compound, system, functional, remark, result
Ga/Gd co-substituted wurtzite AlN with cation-site fractions of 8.33% Ga and 8.33% Gd, "no applied stress, one SQS realization with cell contents Al40Ga4Gd4N48, uniformly poled (one domain)", r²SCAN+rVV10, this method missed its lab check, "piezoelectric constant d33 6.1 pm/V; piezoelectric constant d31 -2.6 pm/V; piezoelectric constant d15 -3.8 pm/V; piezoelectric constant d33,f of a clamped film (along c) 4.39 pm/V"
wurtzite AlN with Li on 4.17% of the cation sites and P on 4.17% of the cation sites, "stress-free, one quasi-random Al44Li2P2N48 cell, single domain", r²SCAN+rVV10, this method missed its lab check, "piezoelectric constant d33 5.4 pm/V; piezoelectric constant d31 -2.2 pm/V; piezoelectric constant d15 -2.6 pm/V; piezoelectric constant d33,f of a clamped film (along c) 4.17 pm/V"
"w-AlN with 25% Sc on the cation sublattice, ordered as complete columns parallel to c", "σ = 0, Al36Sc12N48 supercell, monodomain", HSE06 hybrid DFT, -, "piezoelectric constant d33 13.6 pm/V; piezoelectric constant d31 -5.0 pm/V; piezoelectric constant d15 -2.5 pm/V; piezoelectric constant d33,f of a clamped film (along c) 8.62 pm/V"
polar orthorhombic (space group No. 29) Hf0.5Zr0.5O2 co-substituted with La (3.12% of cation sites) and Al (3.12% of cation sites) plus compensating O-site vacancies (1.56% of O sites), "σ = 0, Hf15Zr15LaAlO63 SQS (one configuration), monodomain, direction 1 = longest axis, direction 3 = +P defined from the fluorite structure", HSE06 hybrid DFT, not checked against measurements, "piezoelectric constant d33 -2.0 pm/V; piezoelectric constant d31 -3.3 pm/V; piezoelectric constant d32 -2.7 pm/V; piezoelectric constant d15 -3.2 pm/V; piezoelectric constant d24 5.3 pm/V; piezoelectric constant d33,f of a clamped film (along c) -3.74 pm/V"
wurtzite Al0.75Sc0.25N:Zn (18.8% of cation sites) with compensating N vacancies (6.25% of N sites), "no applied stress, one SQS realization with cell contents Al27Sc12Zn9N45, uniformly poled (one domain)", HSE06 hybrid DFT, the same calculation in r2SCAN+rVV10 missed its lab check, "piezoelectric constant d33 18.8 pm/V; piezoelectric constant d31 -6.6 pm/V; piezoelectric constant d15 -2.5 pm/V; piezoelectric constant d33,f of a clamped film (along c) 11.13 pm/V"
wurtzite Zn0.67Mg0.33O with tin substituted on 2.08% of cation sites and a compensating cation-vacancy concentration of 2.08% of cation sites, "no applied stress, one SQS realization with cell contents Zn30Mg16SnO48, uniformly poled (one domain)", r2SCAN meta-GGA, "the same calculation in r2SCAN+rVV10 missed its lab check; uncertain, as one strain is very soft; linear only in small strains; functionals disagree widely", piezoelectric constant d33 29.4 pm/V
polar orthorhombic (space group No. 29) HfO2 co-substituted with Al (12.5% of cation sites) and Si (6.25% of cation sites) plus compensating O-site vacancies (3.12% of O sites), "σ = 0, Hf26Al4Si2O62 SQS (one configuration), monodomain, direction 1 = longest axis, direction 3 = +P defined from the fluorite structure", HSE06 hybrid DFT, "not checked against measurements; the polar phase is strongly distorted; uncertain, as one strain is very soft", piezoelectric constant d33 -3.0 pm/V; piezoelectric constant d31 -5.4 pm/V; piezoelectric constant d32 -0.9 pm/V; piezoelectric constant d15 -22.5 pm/V; piezoelectric constant d24 8.9 pm/V
Mg/Ta co-substituted wurtzite GaN with cation-site fractions of 25% Mg and 12.5% Ta, "no applied stress, one SQS realization with cell contents Ga30Mg12Ta6N48, uniformly poled (one domain)", DFT-LDA, the same calculation in r2SCAN+rVV10 missed its lab check, "piezoelectric constant d33 7.8 pm/V; piezoelectric constant d31 -3.1 pm/V; piezoelectric constant d15 -3.8 pm/V; piezoelectric constant d33,f of a clamped film (along c) 5.22 pm/V"